aqueous Zr-O scission with H$_{3}$PO$_{4}$ as the etching species (ZrF$_{3}$-OZr(OH)$_{3}$ cluster for ZrO$_{2}$), 3 further explicit waters, etchant at 1 mol/L, a second alternative to the lowest path found, a path on which the metal first binds the new group / PBE0-D3(BJ)/SMD//B3LYP-D4 (remark: this method missed its lab check; the metal has fewer neighbors than in many solids, so may react far more easily than its film; the metal may hold too few waters; ωB97M-V's barriers on metals are below measured ones; forms with a further bridge, which can be much lower, were left out) / largest free energy barrier at 25 °C measured from the reactants or any preceding minimum: 38.6 kJ/mol
the aqueous cleavage of the Si-Ge bond of SiH2(GeH3)-GeH3 (a cluster model of SiGe) by water, 6 further explicit waters, in pure water, associative path / ωB97M-V/C-PCM//B3LYP-D4 (remark: this method missed its lab check; ωB97M-V's barriers for Ge and SiGe are far above those from measured etch rates) / largest free energy barrier at 25 °C measured from the reactants or any preceding minimum: 112.9 kJ/mol / log₁₀(k$_{TST}$/s⁻¹) per bond (pure H₂O, 25 °C): -7.0
wet-chemical Si-Ge bond oxidation in SiGe (SiH$_{3}$-GeH$_{3}$ cluster) by aqueous H$_{2}$O$_{2}$ containing HCl, 3 further explicit waters, etchant at 1 mol/L, its parts already together, one-step oxidation / PBE0-D3(BJ)/SMD//B3LYP-D4 (remark: this method missed its lab check; ωB97M-V's barriers for Ge and SiGe are far above those from measured etch rates) / largest free energy barrier at 25 °C measured from the reactants or any preceding minimum: 122.0 kJ/mol / base-10 logarithm of the per-bond Eyring rate in s⁻¹ at 25 °C and a pre-associated etchant concentration of 1 mol L⁻¹: -8.6
Si-O bond breaking by HF(aq) plus H$_{3}$O⁺(aq) in SiO$_{2}$ modeled as a Si(OH)$_{3}$-OSi(OH)$_{2}$F cluster, 3 further explicit waters, etchant at 1 mol/L, its parts already together, associative path / LC-ωPBE-D3(BJ)/SMD//B3LYP-D4 (remark: this method missed its lab check; a lower path may exist) / largest free energy barrier at 25 °C measured from the reactants or any preceding minimum: 65.4 kJ/mol / base-10 logarithm of the per-bond Eyring rate in s⁻¹ at 25 °C and a pre-associated etchant concentration of 1 mol L⁻¹: 1.3
the aqueous cleavage of the Si-N bond of Si(NHSiH3)2(NH2)-NHSiH3 (a cluster model of silicon nitride) by HF, 3 further explicit waters, etchant at 1 mol/L, associative path / ωB97M-V/C-PCM//B3LYP-D4 (remark: this method missed its lab check; probably overstates the barrier, as another protonated group would leave first; ωB97M-V's Si-N barriers are far below those from measured etch rates) / largest free energy barrier at 25 °C measured from the reactants or any preceding minimum: 79.1 kJ/mol / log₁₀(k$_{TST}$/s⁻¹) per bond (25 °C, [etchant] = 1 M): -1.1
the aqueous cleavage of the Si-N bond of Si(OH)F2-NHSiH3 (a cluster model of silicon nitride) by H2F3⁻, 3 further explicit waters, etchant at 1 mol/L, associative path / ωB97M-V/SMD//B3LYP-D4 (remark: this method missed its lab check; ωB97M-V's Si-N barriers are far below those from measured etch rates) / largest free energy barrier at 25 °C measured from the reactants or any preceding minimum: 23.9 kJ/mol / log₁₀(k$_{TST}$/s⁻¹) per bond (25 °C, [etchant] = 1 M): 8.6 / log10 of the bimolecular Eyring rate constant per bond (L mol⁻¹ s⁻¹, 25 °C, dilute limit): 8.6
aqueous Si-C hydrolysis of low-k OSG (cluster model SiF$_{3}$-CH$_{3}$), 1 further explicit water, in pure water, an alternative to the lowest path found, associative path / r2SCAN-D4/SMD//B3LYP-D4 (remark: this method missed its lab check; a structure keeps a stray imaginary mode) / largest free energy barrier at 25 °C measured from the reactants or any preceding minimum: 144.7 kJ/mol
reaction in which H$_{2}$O$_{2}$ oxidises the Ge–Ge bond of the germanium model fragment Ge(OH)$_{2}$F-GeH$_{3}$ in an aqueous medium, 3 further explicit waters, etchant at 1 mol/L, multistep oxidation / LC-ωPBE-D3(BJ)/SMD//B3LYP-D4 (remark: this method missed its lab check; ωB97M-V's barriers for Ge and SiGe are far above those from measured etch rates) / largest free energy barrier at 25 °C measured from the reactants or any preceding minimum: 139.3 kJ/mol / log₁₀(k$_{TST}$/s⁻¹) per bond (25 °C, [etchant] = 1 M): -11.6
aqueous In-N scission with H$_{3}$PO$_{4}$ as the etching species (In(OH)F(H$_{2}$O)-NHIn(OH)$_{2}$(H$_{2}$O) cluster for InN), 3 further explicit waters, etchant at 1 mol/L, an alternative to the lowest path found, a path on which the metal first binds the new group / PBE0-D3(BJ)/SMD//B3LYP-D4 (remark: this method missed its lab check; the metal has fewer neighbors than in many solids, so may react far more easily than its film; the metal may hold too few waters; ωB97M-V's barriers on metals are below measured ones; forms with a further bridge, which can be much lower, were left out) / largest free energy barrier at 25 °C measured from the reactants or any preceding minimum: 71.7 kJ/mol
aqueous-phase Sn–O bond scission via O-attack of NH$_{2}$OH on the SnO$_{2}$ model cluster Sn(OH)$_{3}$-OSn(OH)$_{3}$, 3 further explicit waters, etchant at 1 mol/L, a path on which the metal first binds the new group / r2SCAN-D4/SMD//B3LYP-D4 (remark: this method missed its lab check; the metal has fewer neighbors than in many solids, so may react far more easily than its film; the metal may hold too few waters; ωB97M-V's barriers on metals are below measured ones; forms with a further bridge, which can be much lower, were left out) / largest free energy barrier at 25 °C measured from the reactants or any preceding minimum: 40.3 kJ/mol / log₁₀(k$_{TST}$/s⁻¹) per bond (25 °C, [etchant] = 1 M): 5.7
H$_{3}$O⁺-mediated Sc–N bond hydrolysis in ScCl$_{2}$(H$_{2}$O)–NHSc(OH)$_{2}$(H$_{2}$O) (ScN cluster model) in aqueous solution, 3 further explicit waters, etchant at 1 mol/L, hydrolysis / PBE0-D3(BJ)/SMD//B3LYP-D4 (remark: this method missed its lab check; the metal has fewer neighbors than in many solids, so may react far more easily than its film; the metal may hold too few waters; ωB97M-V's barriers on metals are below measured ones; forms with a further bridge, which can be much lower, were left out) / largest free energy barrier at 25 °C measured from the reactants or any preceding minimum: 59.0 kJ/mol / log₁₀(k$_{TST}$/s⁻¹) per bond (25 °C, [etchant] = 1 M): 2.5
Si-Ge bond breaking by H2O, with assistance from H$_{3}$PO$_{4}$, in the water-solvated Si(GeH$_{3}$)$_{2}$(OH)-GeH$_{3}$ cluster model of SiGe, 3 further explicit waters, etchant at 1 mol/L, an alternative to the lowest path found, associative path / PBE0-D3(BJ)/SMD//B3LYP-D4 (remark: this method missed its lab check; ωB97M-V's barriers for Ge and SiGe are far above those from measured etch rates) / largest free energy barrier at 25 °C measured from the reactants or any preceding minimum: 101.3 kJ/mol